Pd3In2Sb (space group Cmcm), (1 1 0) face, thickness t = 12.2 Å | SOGGA | WF: 4.40 eV
chalcopyrite LiAlTe2, cobalt-on-aluminum substitution, 1 out of 10 | DFT-r2SCAN | total spin magnetic moment of the cell: 4 μ_B | largest on-site spin moment: 2.501 μ_B
Zr3TiAs4 (space group P3m1) | DFT-r2SCAN | heat of formation: -1.27 eV/atom
MgPt5Pd2 (space group I4/mmm), (100) surface, 3.9 Å film | DFT-PBEsol | surface formation energy: 2.13 J m⁻²
HgZnS2 (space group Cm), (010) surface, 9.8 Å film | HISS | computed min. direct gap: 2.611 eV
Mg2Cd2Te3Se (space group C2) | DFT-r2SCAN | electron effective mass: 0.16 mₑ
ilmenite-type SnTiO3, ultrathin sheet, 1L | HISS | EA: 2.74 eV
Zr3CN (space group Imm2) | PET-OMat-S (machine-learned potential) | average volume per atom: 15.2 Å³/atom
CuAu-ordered CuInS2 | DFT-PBEsol | GH: 26.43 GPa | Young's modulus (Voigt–Reuss–Hill average): 71.10 GPa | elastic stiffness coefficient c11: 124.1 GPa | elastic stiffness coefficient c12: 41.70 GPa | elastic stiffness coefficient c13: 65.01 GPa
BaCuSn (space group C2/m) | DFT-HSE06 | computed Eg: 0.00 eV
HfTaNbWC4 (space group Cm) | PET-OMat-S (machine-learned potential) | GH: 173.7 GPa | Young's modulus (Voigt–Reuss–Hill average): 433.4 GPa | maximum phonon frequency at Γ (simulation cell): 664.5 cm-1 | mixing enthalpy with respect to Cm HfNb2WC4 and Cm HfTa2WC4: -1.971 meV per atom | isotropic Poisson ratio (VRH): 0.248 | polycrystalline longitudinal elastic wave velocity vl: 6.433 km/s
CaZn3Ga (space group I4mm), lithium-on-gallium substitution, 1 out of 5 | PET-MAD-S 1.6 (machine-learned potential) | substitution energy E_sub: 0.85 eV
ordered Ge0.75Si0.25 (space group R-3), neutral interstitial germanium, 64-atom supercell | DFT (LDA) (remark: doubtful: the cell, or its vacuum, may be too small for this result) | D(E) averaged from about 0.4 eV below to about 0.4 eV above EF: 0.258 states/eV per atom
AlB2-type TaB2, silver-on-tantalum substitution, 1 out of 24 | DFT-PBEsol (remark: doubtful) | substitution energy E_sub: 4.22 eV
BeZnS2 (space group I-42d), neutral zinc-site vacancy, 32-atom supercell | PBEsol+SOC (remark: doubtful: the moment doesn't fit the electron count, so bands are partly filled on this k-mesh) | total spin magnetic moment of the cell: 1.115 μ_B | largest on-site spin moment: 0.163 μ_B | magnitude of the largest atomic orbital magnetic moment: 0.001 μ_B
Pt8In (space group I4/mmm) | DFT-r2SCAN | D(E) averaged from about 0.4 eV below to about 0.4 eV above EF: 0.918 states/eV per atom | GH: 66.45 GPa | Young's modulus (Voigt–Reuss–Hill average): 183.0 GPa | elastic stiffness coefficient c11: 355.0 GPa | elastic stiffness coefficient c12: 175.2 GPa | elastic stiffness coefficient c13: 214.4 GPa
AgAu3Sb (space group C2/c) | PET-OMat-S (machine-learned potential) | average volume per atom: 19.5 Å³/atom
M-type GdTaO4 (space group C2/c) | HSEsol | computed largest eigenvalue gap in the neighborhood of the Fermi level: 5.548 eV | computed highest occupied to lowest unoccupied eigenvalue gap: 5.548 eV | largest on-site spin moment: 6.935 μ_B
Rh5Si3 (space group Pbam) | DFT-HSE06 | computed Eg: 0.00 eV
Hf3Co2Cu (space group P4/mmm), (1 1 0) face, thickness t = 8.9 Å | DFT-PBEsol | surface formation energy: 1.87 J m⁻²
Ta5W4Cu (space group P4/mmm) | DFT-PBEsol | bulk modulus: 244 GPa
La3SbO7 (space group Cmcm) | HISS | computed largest eigenvalue gap in the neighborhood of the Fermi level: 5.545 eV | computed highest occupied to lowest unoccupied eigenvalue gap: 5.545 eV
PtSi2 (space group Pnnm), (1 0 0) face, thickness t = 11.3 Å | DFT-PBEsol | surface formation energy: 2.15 J m⁻²
CsAsH (space group C2/m) | DFT-r2SCAN | heat of formation: -0.42 eV/atom
Ti6Al2O, film, in (0001) orientation,, roughly 9 angstroms thick, using the ordered phase's crystallographic axes, outermost titanium atoms replaced by tin | PBEsol+DMFT | computed Eg: 0.00 eV
NbW7 (space group P4/mmm), Hf substituting for Nb, 1 in 4 | DFT-r2SCAN | substitution energy E_sub: 0.29 eV
ordered CdS0.4Se0.6 (space group C2) | r²SCAN+rVV10 | average volume per atom: 27.0 Å³/atom
wurtzite-derived Zn3MoN4, vanadium-on-molybdenum substitution, 1 out of 4 | DFT-HSE06 | computed largest eigenvalue gap in the neighborhood of the Fermi level: 3.091 eV | computed highest occupied to lowest unoccupied eigenvalue gap: 0.000 eV
ordered PbSe0.375Te0.625 (space group P2/m), neutral lead-site vacancy (site 3 of 5), supercell size: 32 atoms, reference: pure elements | DFT-PBEsol | energy of formation: 2.04 eV
LiFeSi2O6 (space group C2/c), germanium-on-iron substitution, 1 out of 4 | r²SCAN+rVV10 (remark: not the ground state) | substitution energy E_sub: 0.15 eV
RaMn2O3 (space group C2/m) | DFT-r2SCAN | computed largest eigenvalue gap in the neighborhood of the Fermi level: 1.351 eV | computed highest occupied to lowest unoccupied eigenvalue gap: 1.351 eV
Ba2Pt2Al (space group R-3m), (10-10) face, thickness t = 7.5 Å | DFT-HSE06 (remark: doubtful: it includes the strain energy of another functional's geometry) | surface formation energy: 0.71 J m⁻²